DFT results

atomic Br adsorbed on Si-terminated TaSi2(10-12) precovered with 3.9 Cl per nm², 1.53 nm² cell by optB88-vdW//rev-vdW-DF2 (remark: the same calculation in rev-vdW-DF2 missed its lab check on clean surfaces) → Ead (negative = bound) -3.06 eV, weakening of adsorption relative to the clean surface (positive if weaker) 0.05 eV
hexagonal lanthana (space group P-3m1, trigonal), Hf-F pair (HfLa–FO), most favourable atomic arrangement for each defect charge by HSE (remark: the supercell may bias an open shell's anisotropy; not checked against measurements) → formation enthalpy change ΔHf of the defect (q = -1, EF = E_VBM) at -1.5% hydrostatic volumetric strain 19 meV, formation enthalpy change ΔHf of the defect (q = -1, EF = E_VBM) at +1.5% hydrostatic volumetric strain -43 meV, E_form(ε_biax = +2%) − E_form(ε_biax = 0), (001) plane, q = -1, EF = EV -276 meV, change in defect formation energy at -1% strain under uniaxial stress along [100] for charge state -1, most favorable orientation, Fermi level at the VBM -67 meV, change in defect formation energy at +1% strain under uniaxial stress along [100] for charge state -1, most favorable orientation, Fermi level at the VBM -94 meV
zinc-blende GaP (space group F-43m), N on P's site next to a vacancy of Ga, charge -2, spin 1/2, about C1 symmetry, nucleus: P with 3 Ga at 2.33 to 2.37 Å, 3.44 Å from the atom with the most spin by HSE (remark: the isotropic part lacks core polarization) → isotropic ³¹P hyperfine coupling constant 451 MHz, anisotropic part of the ³¹P hyperfine tensor, (A∥ − a_iso)/2 89.1 MHz
TiN(100) after 8.4 per nm² N-to-2 O replacements on the bare surface, recoil ejection of O from the surface, 11.51 eV O recoil perpendicular to and away from the surface, site 0.21 Å below the outermost atom, 3 O–Ti surface bonds, cell area 0.71 nm², 0 K, one run by r²SCAN molecular dynamics → instantaneous Ek of O in the surface-normal direction at 4.63 fs 10.58 eV, instantaneous Ek of O in the surface-normal direction at 9.63 fs 8.31 eV, instantaneous Ek of O in the surface-normal direction at 14.37 fs 6.11 eV, instantaneous Ek of O in the surface-normal direction at 21.11 fs 4.07 eV, instantaneous Ek of O in the surface-normal direction at 29.07 fs 2.87 eV, instantaneous Ek of O in the surface-normal direction at 38.3 fs 2.00 eV
monoclinic hafnia (space group P21/c, monoclinic), H-Ta pair (H_i–Ta_Hf), net spin moment: 1 μB for charge -1, 2 μB for charge -2, metastable defect configuration for charge -1 by HISS (remark: the pair isn't bound at some charges; such barriers missed their lab check, and real ones can be far lower) → classical electron trapping barrier from configuration-coordinate potential energy curves, defect charge -1 before capture 0.03 eV, Marcus electron-capture barrier, q = -1 0.03 eV
MgZn7Se8 (space group F-43m), interstitial Si, an ordered alloy by r²SCAN with HSE06 band edges (remark: a lower state may be missing; a charge may not be stable; the host's gap may be too narrow) → charge-state transition level (0/-) referenced to the VBM 2.41 eV, charge-state transition level (0/-) under the CBM 0.09 eV
defect complex of C_O and H near the interface of amorphous HfO2 on amorphous In3GaZn2O8, 0.5 Å into the a-In3GaZn2O8 from interface 1 by HISS (remark: one site in one model; one charge is only metastable; the glass itself may hold the carrier; the passivant doesn't stay bonded at the defect; the defect moves or rebonds away from this site; includes a wider rearrangement of the stack; the same calculation in HSE06 missed its lab check) → (+7/+5) charge transition level above the a-In3GaZn2O8 VBM 3.28 eV
CaF2 (space group Fm-3m), O on F's site next to a vacancy of F, charge -1, C2v symmetry by PBEsol at r²SCAN's lattice → average O–Ca bond length over 4 bonds to the defect O 2.215 Å
Ir(111), with a quarter layer of O in fcc hollows (2×2), surface Ir atom (bonded to 9 Ir, and to Cl of the adsorbate; 1.2 Å below the adsorbate-free surface's top heavy atom; one of 3 alike) beside reacted WOCl4 (split into Cl3OW (on Ir and O) and Cl (on Ir)), coverage 0.98 per nm² by RPBE ΔSCF on r²SCAN+rVV10 geometries (remark: its lab check passed, but had no case like this; other products may be lower) → Ir 4f7/2 core-level binding energy relative to EF (calibrated against one experimental peak) 60.57 eV, Ir 4f7/2 relative binding energy (substrate line set to zero) -0.24 eV
bare Pd(111) surface, ordered monolayer of the amine C12H27N (R-NH2 → RNH2*, R = dodecyl), areal density 3.81 nm⁻², 1-molecule supercell by r²SCAN+rVV10 on rev-vdW-DF2 geometries (remark: not checked against measurements; r2SCAN+rVV10's magnetism here may be an artefact) → average reaction energy per adsorbate (uncoated surface and gas as reference, negative = favourable) -2.10 eV, substrate workfunction (WF) before SAM deposition 5.35 eV
HZO (space group Pc, monoclinic), S dopant on an O site (SO), polar orthorhombic phase, Hf and Zr in alternate (001) planes, charge +3, spin 1/2, on the O site with 2 Hf and 1 Zr at a mean 2.11 Å, about C1 symmetry, nucleus: S with 1 O at 1.64 Å, 1 Zr at 2.46 Å and 3 Hf at 2.51 to 3.03 Å, part of the defect and with the most spin by HSE (remark: this charge is never the stable one; the isotropic part lacks core polarization) → A_iso(³³S) 115 MHz, b(³³S) [A∥ = a + 2b] 47.5 MHz
reaction Ru(Me-amd)2(CO)2* → Ru(CH3NC(CH3)NCH2)(Me-amd)(CO)2* + H* on Ru(0001), Me-amd: N,N'-dimethylacetamidinate by harmonic transition-state theory on rev-vdW-DF2 (remark: this method missed its lab check on barriers) → log10 of the rate constant of the forward reaction in s⁻¹ at 200 °C 9.9, log10 of the rate constant of the forward reaction in s⁻¹ at 300 °C 10.5, log10 of the rate constant of the forward reaction in s⁻¹ at 400 °C 10.9, lg(k_rev/s⁻¹) at 300 °C, site-normalised, unit coverages 5.5
germanium dangling bond with two O back-bonds and one Ge back-bond near the GeO2/Ge(001) interface (model no. 2), 1.1 Å into the amorphous GeO2 from interface 1, total charge 0, reaction: Ge• + HCl → Ge-Cl + H by r²SCAN+rVV10 (remark: one path at one site in one model; the released atom ends up bonded, not free; may include a change elsewhere in the stack; not checked against measurements) → apparent reaction barrier measured from the isolated neutral dangling bond and gaseous HCl 0.12 eV
(10-10) surface of wurtzite (P63mc) GaN, unpassivated, minimum-energy termination among those tried by r²SCAN+rVV10 (remark: not checked against measurements) → surface energy per unit area 2.10 J/m²
amorphous In-Ga-Zn oxide (In:Ga:Zn = 1:2:1), O atom (of those within 4 Å) whose 1s level changes most at an O vacancy holding one H (charge -1; with two electrons trapped on metals) by HSE06 ΔSCF on r²SCAN geometries (remark: not checked against measurements; a learned potential made the glass; without the cell's charged background, about 0.2 eV higher per unit of positive charge; some sites may ionize in a larger cell; some sites aren't minima in HSE06; some sites include a lasting rearrangement of the glass; most sites are probably less stable than at charge +1) → average O 1s binding energy shift of 28 sites with respect to the O average in the defect-free film -0.40 eV, ΔBE(O 1s) relative to the O mean in the defect-free film (min of 28 sites) -1.31 eV, O 1s core-level shift (CLS) from the mean O 1s BE of the defect-free film, maximum across 28 sites 0.51 eV, O 1s core-level binding energy shift relative to the O average in the defect-free film, averaged over the 5 sites bonded to 2 Ga and 1 Zn -0.43 eV, O 1s core-level binding energy shift relative to the O average in the defect-free film, averaged over the 5 sites bonded to 1 In and 2 Ga -0.30 eV, mean O 1s binding energy of the 4 sites bound to 1 In, 1 Ga and 1 Zn minus that of all O atoms in the defect-free film -0.52 eV
substitutional P on an In site near the Al2O3/InP(001) interface with In-terminated InP, 0.9 Å into the InP from interface 1, the upper cation-terminated (001) face of InP against Al2O3, at a site bonded to 2 O + 2 P, Fermi level at the VBM of InP, against black P and tetragonal In by r²SCAN (remark: one site in one model; a charge may be bound only by the small cell; not checked against measurements) → formation energy for a defect charge of +1 0.30 eV
H-passivated Si(111), reaction SnH4(g) + H* → SnH3* + H2(g) (exchange with a surface group; the molecule's Sn atom gives one of its own H atoms to the leaving group, and takes the surface's) at a surface Si atom, lateral cell size 1.15 nm² by RPBE//r²SCAN+rVV10 (remark: not checked against measurements) → reactant adsorption energy (negative if bound) 0.09 eV, final-state energy with the by-product desorbed, referenced to the isolated reactants -0.19 eV, energy of the adsorbed products relative to the separated reactants, prior to desorption -0.19 eV, energy change on desorption of the product molecule (adsorbed → gas) 0.00 eV
unfunctionalized RuAl(110), ordered monolayer of the phosphonic acid C8H19O3P (R-PO(OH)2 → RPO3* + H2, R = octyl) by r²SCAN+rVV10 on rev-vdW-DF2 geometries (remark: not checked against measurements; r2SCAN+rVV10's magnetism here may be an artefact; a small difference, which magnifies errors; at one density or more, the molecules pull a cation off the surface, and may etch it) → energy change per molecule added on taking the packing density from 3.19 to 3.99 per nm² (negative if energy is released) 0.7 eV
Mg- and Ta-codoped o-ZrO2 (Pca2₁), Mg at 6.25% and Ta at 12.5% of the cation sublattice, fully relaxed Zr26Ta4Mg2O64 supercell, one special quasi-random structure by r²SCAN (remark: not checked against measurements) → cell parameter a 5.272 Å, unit-cell dimension along the b axis 5.039 Å, unit-cell edge c 5.074 Å
monoclinic zirconium dioxide (space group P21/c, monoclinic), Sr-N pair (SrZr–NO), charge +2, spin 1/2, on the O site with 3 Zr at a mean 2.09 Å, about C1 symmetry, nucleus: O with 1 N at 1.34 Å and 3 Zr at 2.29 to 2.61 Å, 1.34 Å from the atom with the most spin by HSE → ¹⁷O HFC principal value Aii (lowest in magnitude) 9.22 MHz, intermediate-magnitude principal value of the ¹⁷O hyperfine tensor 11.8 MHz, ¹⁷O principal hyperfine coupling constant (largest in magnitude) -89.1 MHz, core spin-polarisation contribution to A_iso(¹⁷O) 25.6 MHz
gas-phase oxygen transfer WCp2 + N2O → WOCp2 + N2 by ωB97X-D3(BJ) → Hirshfeld charge q_W in reactant 1 0.20 e, length of the reacting N–O bond in the second reactant 1.18 Å, Mayer bond index for the N-O bond that reacts in the second reactant 1.74, second reactant's Hirshfeld charge on the reaction-site nitrogen atom 0.22 e
amorphous InGaZnO_x (In/Ga/Zn molar ratio 1/4/1), O atom (bonded to 2 In and 2 Zn at 2.01 to 2.20 Å), sample 8, generated by quenching, no defect introduced by r²SCAN with semicore states (remark: such values missed their lab check; a learned potential made the glass) → oxygen-17 quadrupolar coupling C_Q 2.07 MHz
4H-silicon carbide, F-Mg pair (F_i–Mg_Si), Si_h site, net magnetic moment 0 μB at q = -1 and 1 μB at q = -2, not the lowest-energy form but a metastable one at q = -1 by HSE (remark: a lower electronic state was found; one charge is never the lowest (negative U); such values missed their lab check) → energy released on relaxing charge state -1 from the equilibrium geometry of charge state -2 to its own 1.68 eV
the gas-phase ligand exchange Co(tmeda)Cl2 + SiH3N(CH3)2 → Co(N(CH3)2)(tmeda)Cl + SiH3Cl, tmeda: tetramethylethylenediamine by collision-limit rate theory on ωB97M-V//ωB97X-D3(BJ) (remark: not checked against measurements; no saddle was found, and the real rate may be far lower) → decadic logarithm of an upper limit on the reaction rate constant in cm³ per molecule per second at 100 °C in the high-pressure limit -23.5, decadic logarithm of an upper limit on the reaction rate constant in cm³ per molecule per second at 200 °C in the high-pressure limit -20.7, decadic logarithm of an upper limit on the reaction rate constant in cm³ per molecule per second at 300 °C in the high-pressure limit -18.8, decadic logarithm of an upper limit on the reaction rate constant in cm³ per molecule per second at 400 °C in the high-pressure limit -17.5
gaseous MoH2Cl2 by ωB97M-V//ωB97X-D3(BJ) → 2S + 1 of the lowest-energy spin state 3
gas-phase dissociative ionization e⁻ + Mo(CO)5(SMe2) → Mo(CO)4(SMe2)⁺ + CO + 2 e⁻ by PBE0-D3(BJ)//ωB97X-D3(BJ) (remark: not checked against measurements) → thermochemical threshold at 0 K 8.95 eV
Mg- and W-codoped o-ZrO2 (Pca2₁), Mg at 3.12% and W at 3.12% of the cation sublattice, zero stress, single Zr30MgWO64 SQS, lowest-energy unconstrained switching path found, 32 f.u. reversed by r²SCAN (remark: not checked against measurements) → barrier height for polarization switching 19.6 meV per formula unit
amorphous InGaO_x (In/Ga = 2/1), Ga atom (bonded to 5 O; to 4 O without the defect; 2.50 Å from the defect) at interstitial H (charge -1; as a hydroxyl; nearest metals Ga at 2.5 Å, In at 2.5 Å, In at 2.9 Å, In at 2.9 Å and Ga at 2.9 Å) by r²SCAN (remark: such values missed their lab check; a learned potential made the glass; metals trap two of the electrons, and in HSE06 such forms are almost never as stable as charge +1; includes a lasting rearrangement of the glass) → nuclear quadrupole coupling constant C_Q of ⁷¹Ga 11.0 MHz, EFG asymmetry parameter η 0.74
Al2O3 on Ge(001), O atom (bonded to 2 Al at 1.88 to 1.93 Å and 1 Ge at 1.89 Å; 3.4 Å from the defect's centre; 1.2 Å into the amorphous Al2O3 from the interface) at a Ge dangling bond (backed by three Ge) with N in place of the Ge (charge 0; 1.1 Å into the Ge from the interface) in a stack by PBEsol ΔSCF on HSE06 geometries (remark: atoms' shifts narrowly missed their lab check; one small model of the interface) → O 1s binding energy shift relative to the average inside the defect-free amorphous Al2O3 -0.53 eV, oxygen 1s chemical shift excluding final-state screening, referred to the average photoemission line inside the amorphous Al2O3 film without the defect 0.59 eV, core-hole relaxation contribution to the O 1s chemical shift vs. the defect-free a-Al2O3 interior average -1.12 eV
In–N bond cleavage in In(OH)F(H2O)-NHIn(OH)2(H2O) (a cluster model of InN) by HF2⁻ in aqueous solution, explicit solvation by 3 further H2O, 1 mol dm⁻³ etchant, mechanism in which the metal first coordinates the new ligand by ωB97M-V/SMD//B3LYP-D4 (remark: this method missed its lab check; includes the metal's uptake of water; the metal may hold too few waters; forms with a further bridge, which can be much lower, were left out) → relative Gibbs energy of the pre-reactive complex (25 °C, separated reactants as zero) -50.9 kJ/mol, free energy ΔG at 25 °C of the first activated complex, in which In-F forms as In-O breaks, taking the separated reactants as zero -29.0 kJ/mol
Ga-substituted perovskite BaZrO3 (1 Ga_Zr + 1 H_i per 8 f.u.), lowest-energy configuration found, zero stress, space group Pm, pseudocubic axes with a ≤ b ≤ c by PBEsol on r²SCAN+rVV10 geometries (remark: not checked against measurements; its symmetry isn't settled) → average hydrogen Born charge along a 0.72 e, site-averaged b-axis Born effective charge of hydrogen 0.37 e, site-averaged BEC of H along c 0.82 e
amorphous InGaO_x (In/Ga = 3/1), O atom (bonded to 3 In at 2.04 to 2.09 Å), sample 6, generated by quenching, no defect introduced by r²SCAN with semicore states (remark: such values missed their lab check; a learned potential made the glass) → oxygen-17 quadrupolar coupling C_Q 4.34 MHz